Computed values

r2SCAN+rVV10 on rescaled PBEsol geometries predicts that B atom adsorption on the (0001) surface of Ru in No. 194 (unreconstructed, with the A step (close-packed, with a square microfacet), on the vicinal (01-19) surface with terraces 10.5 Å wide on average, between A and B steps in turn, one B per 8.1 Å of step) (remark: this method missed its lab check) has a terrace-to-step segregation energy (lowest-energy site on each, positive for enrichment at steps) of 0.77 eV, a change in step formation energy per unit length when B moves from a terrace site to a step site of -95 meV/Å, a log10 of the step-to-terrace site occupancy ratio (most stable site of each, dilute Boltzmann estimate at 25 °C) of 13.0, a log10 of the step-to-terrace site occupancy ratio (most stable site of each, dilute Boltzmann estimate at 200 °C) of 8.2 and a log10 of the step-to-terrace site occupancy ratio (most stable site of each, dilute Boltzmann estimate at 400 °C) of 5.7.
HISS predicts that a missing oxygen atom near the interface of o-Hf0.5Zr0.5O2(100) on a-SiO2 (1.8 Å from interface 1, on the orthorhombic Hf0.5Zr0.5O2 side) (remark: one site in one model; one charge is only metastable; the defect moves or rebonds away from this site; the same calculation in HSE06 missed its lab check) has a position of the +2/+1 level above the valence-band top of orthorhombic Hf0.5Zr0.5O2 of 6.71 eV.
r2SCAN on r2SCAN+rVV10 geometries predicts that a Sn atom (bonded to 2 N, and to Al of the surface) of intact adsorbed Sn(NMe2)4 on bare (111)-oriented aluminum surface (at a coverage of 0.91/nm²) (remark: partly dissociated, with a bond stretched by over 18%; at best metastable, as a reacted form is lower) has a Sn Bader charge (ground state) of 1.23 e, a Bader charge on core-ionised Sn, counting the hole's positive charge of 1.33 e and an adsorbate Bader electron gain in the core-hole state (overstates charge transfer) of 0.80.
binary-encounter-Bethe (BEB) theory on G0W0 levels//ωB97X-D3(BJ) gives gaseous SBr2 (name: sulfur dibromide) (remark: not checked against measurements) a total cross section for ionization by electron impact at 70 eV of 12.2 Å², a total cross section for ionization by electron impact at 100 eV of 11.4 Å², a total cross section for ionization by electron impact at 200 eV of 8.44 Å², a total cross section for ionization by electron impact at 500 eV of 4.69 Å² and a total cross section for ionization by electron impact at 1000 eV of 2.78 Å².
harmonic transition-state theory on r2SCAN+rVV10//rev-vdW-DF2 gives the reaction Al(CH3)3* → Al(CH3)2* + CH3* on Al-terminated γ-TiAl(110) precovered with 8.8 CH3 per nm² (surface cell area 1.37 nm²) (remark: the same calculation in rev-vdW-DF2 missed its lab check on clean surfaces' barriers; the surface itself rearranges; an adsorbed state may be short-lived; it may split as it lands; the layer has a lower arrangement that the search missed; the saddle has no imaginary mode on a rigid slab; the layer rearranges into a higher form than its reference, and a lower one may exist; the search may have missed a lower arrangement of the layer; may include a further rebuilding of the surface; the layer is metastable; the slab's lower magnetic state isn't used; may be too fast, as any rise to the separated fragments isn't counted) a log₁₀ of the forward rate constant k_f (s⁻¹) at 200 °C of -7.6, a log₁₀ of the forward rate constant k_f (s⁻¹) at 300 °C of -4.8 and a log₁₀ of the forward rate constant k_f (s⁻¹) at 400 °C of -2.8.
r2SCAN+rVV10 predicts that monoclinic (P21/c) HfO2 with Li on 6.25% of the cation sites and compensating vacancies on 4.69% of the O sites (stress-free, one quasi-random Hf30Li2O61 cell) (remark: not checked against measurements) has a one third of the trace of the optical dielectric tensor of 4.40.
DFT (r2SCAN) gives an O atom (bonded to 3 In and 1 Ga; 3.18 Å from the defect) at an O vacancy holding two H (charge 0; as two H on metals; the missing O was bonded to 2 In and 2 Ga; nearest metals Ga at 2.2 Å, Ga at 2.2 Å, In at 2.3 Å, In at 2.8 Å and In at 3.4 Å) in amorphous In-Ga oxide (In:Ga = 1:1) (remark: such values missed their lab check; a learned potential made the glass) a ¹⁷O quadrupole coupling constant (C_Q) of 3.31 MHz and a quadrupolar asymmetry parameter η_Q of 0.71.
hybrid DFT (HSE06) gives the P_N–Ca_Ga pair in α-GaN (lowest-energy configuration for each charge state) (remark: not checked against measurements) a change in defect formation energy at -1.5% volumetric strain under hydrostatic deformation, charge state 0 of 459 meV, a change in defect formation energy at +1.5% volumetric strain under hydrostatic deformation, charge state 0 of -450 meV, a formation energy at +2% (001) biaxial strain relative to the unstrained crystal, q = 0 of -1246 meV and a change in defect formation energy at +1% strain under uniaxial stress along [100] for charge state 0, most favorable orientation of -220 meV.
ωB97M-V//ωB97X-D3(BJ) gives the gas-phase dissociation Co(EtCp)(OH)⁻ → Co(OH)⁻ + EtCp (remark: not checked against measurements) an E_diss at 0 K of 3.29 eV.
DD-PBE0 on HSE06 geometries predicts that the V_Mg–Na_Mg pair in periclase (MgO) (charge 0, spin 3/2, about Cs symmetry, nucleus: Na with 6 O at 2.21 to 2.25 Å, part of the defect, 2.25 Å from the atom with the most spin) (remark: the isotropic part lacks core polarization) has a ²³Na isotropic hyperfine coupling constant of -1.92 MHz and an anisotropic ²³Na hyperfine constant b (A∥ = a + 2b) of -0.57 MHz.
DFT (r2SCAN) gives cubic SrTiO3 (Pm-3m) with La on 3.7% of the Sr sites (6.2×10²⁰ cm⁻³) (periodic array of neutral dopants, at the undoped r2SCAN lattice, site symmetry m-3m) (remark: not checked against measurements; forms that distort the whole host were lower) an avg. NN bond length at the La atom of 2.713 Å, a La offset from the regular lattice position of 0.00 Å and a mean bond distance between the atom to be replaced and its first neighbours in the perfect host crystal of 2.762 Å.
r2SCAN+rVV10 on rev-vdW-DF2 geometries gives an ordered monolayer of the alcohol C4H10O (R-OH → RO* + ½ H2, R = butyl) on bare (100)-oriented copper surface (Γ = 3.94 molecules nm⁻², 1/cell) (remark: not checked against measurements) an average reaction energy per adsorbate (uncoated surface and gas as reference, negative = favourable) of -0.88 eV and a substrate work function before coating of 4.66 eV.
r2SCAN+rVV10 gives sphalerite-type ZnO with Ti occupying 4.17% of the cation sublattice and compensating vacancies occupying 4.17% of it (stress-free, Zn44Ti2O48 SQS supercell, one configuration) a volume per cation site of 23.44 Å3.
RPBE//rev-vdW-DF2 gives the elementary step Al(CH2CHCH2)(C2H5)2* + * → Al(C2H5)2* + CH2CHCH2* on Al-terminated NiAl(100) (remark: this method puts whole depositions too far uphill) a reaction energy relative to isolated adsorbed species, without coadsorbate interactions of -0.91 eV.
BEEF-vdW on rescaled rev-vdW-DF2 geometries predicts that Al-terminated θ-CuAl2(001) with subsurface interstitial H (H areal density 1.4 nm⁻², energetically preferred site between 2.15 and 5 Å deep) (remark: the same calculation in rev-vdW-DF2 missed its lab check on pure metals) has a hydrogen absorption energy E_abs referenced to gas-phase 1/2 H2 (negative values are exothermic) of 0.55 eV and an energy relative to the H adatom of 0.56 eV.
DFT (r2SCAN) predicts that Fe diffusion by exchange with a vacancy in OsAl in No. 221 (replacing aluminum, with an aluminum-site vacancy as its partner) (remark: in the lowest pair an atom of Os has filled the Al vacancy and left its own site empty) has a QTAIM charge of Fe in the ground-state configuration of 0.62 e, a Fe magnetic moment in the lowest-energy configuration of 2.59 μB, a ground-state relaxation volume of -2.1 Å3, a minimum Fe-Os distance in the ground state of 2.55 Å and a minimum Fe-Al distance in the ground state of 3.00 Å.